DFT results

Ni$_{3}$Ga$_{2}$Al (P-3m1, #164) by r2SCAN => formation enthalpy -0.47 eV/atom